Calculated properties

At the r2SCAN level, Y4AsPSe2 [P2/m] shows a wavelength of the reflectance dip of 660 nm and a reflectance at the local minimum of the reflection spectrum of 7 %.
According to r2SCAN, SnRhCoZr [F-43m] has a wavelength of the reflectance dip of 420 nm and a reflectance at the local minimum of the reflection spectrum of 46 %.
According to r2SCAN, LuGa2 [Imma] has a wavelength of the reflectance dip of 620 nm and a reflectance at the local minimum of the reflection spectrum of 49 %.
At the r2SCAN level, Sr2Au3In4Sn [P-4m2] shows a wavelength of the reflectance dip of 500 nm and a reflectance at the local minimum of the reflection spectrum of 53 %.
At the r2SCAN level, Sr2AgGa3Ge4 [P-4m2] shows a wavelength of the reflectance dip of 580 nm and a reflectance at the local minimum of the reflection spectrum of 51 %.
At the r2SCAN level, V4CH3 [R-3m] shows a wavelength of the reflectance dip of 490 nm and a reflectance at the local minimum of the reflection spectrum of 54 %.
At the r2SCAN level, Pd9Ti2Te [P4/mmm] shows a wavelength of the reflectance dip of 460 nm and a reflectance at the local minimum of the reflection spectrum of 58 %.
According to r2SCAN, SrAgAu2Al2 [P-3m1] has a wavelength of the reflectance dip of 410 nm and a reflectance at the local minimum of the reflection spectrum of 48 %.
At the r2SCAN level, Sn2In3Ni5 [Cmcm] shows a wavelength of the reflectance dip of 410 nm and a reflectance at the local minimum of the reflection spectrum of 42 %.
At the r2SCAN level, Cs4TlPb3F12 [Im-3m] shows a wavelength of the reflectance dip of 730 nm and a reflectance at the local minimum of the reflection spectrum of 1 %.
According to r2SCAN+rVV10, YLa4Te5 [I4/m] has a wavelength of the reflectance dip of 480 nm and a reflectance at the local minimum of the reflection spectrum of 11 %.
According to r2SCAN+rVV10, SnHg2Cs2I4 [I4/mmm] has a wavelength of the reflectance dip of 740 nm and a reflectance at the local minimum of the reflection spectrum of 22 %.
At the r2SCAN level, Sn2Al3PtY3 [P-62m] shows a wavelength of the reflectance dip of 440 nm and a reflectance at the local minimum of the reflection spectrum of 47 %.
According to r2SCAN, AlFe4Ta [F-43m] has a wavelength of the reflectance dip of 600 nm and a reflectance at the local minimum of the reflection spectrum of 54 %.
At the r2SCAN+rVV10 level, Pt2La6AsSe3 [C2/m] shows a wavelength of the reflectance dip of 660 nm and a reflectance at the local minimum of the reflection spectrum of 18 %.
At the r2SCAN level, Ru2La7Ge2 [Imm2] shows a wavelength of the reflectance dip of 480 nm and a reflectance at the local minimum of the reflection spectrum of 52 %.
At the r2SCAN level, Mg2Ni3Ge2 [R3m] shows a wavelength of the reflectance dip of 440 nm and a reflectance at the local minimum of the reflection spectrum of 32 %.
According to r2SCAN, AuCo2Ge4 [R-3m] has a wavelength of the reflectance dip of 400 nm and a reflectance at the local minimum of the reflection spectrum of 45 %.
According to r2SCAN, Al4IrLaSi2 [P4/mmm] has a wavelength of the reflectance dip of 420 nm and a reflectance at the local minimum of the reflection spectrum of 48 %.
At the r2SCAN+rVV10 level, C16H8Br4I3S12 [P-1] shows a wavelength of the reflectance dip of 440 nm and a reflectance at the local minimum of the reflection spectrum of 17 %.
At the r2SCAN level, Sc3O2S2 [C2/m] shows a wavelength of the reflectance dip of 560 nm and a reflectance at the local minimum of the reflection spectrum of 8 %.
According to r2SCAN, RhSi4P4 [P1] has a wavelength of the reflectance dip of 700 nm and a reflectance at the local minimum of the reflection spectrum of 24 %.
According to r2SCAN, Al2ZnCu9 [P4/mmm] has a wavelength of the reflectance dip of 510 nm and a reflectance at the local minimum of the reflection spectrum of 41 %.
At the r2SCAN level, Mn2CoRu [P4/mmm] shows a wavelength of the reflectance dip of 630 nm and a reflectance at the local minimum of the reflection spectrum of 54 %.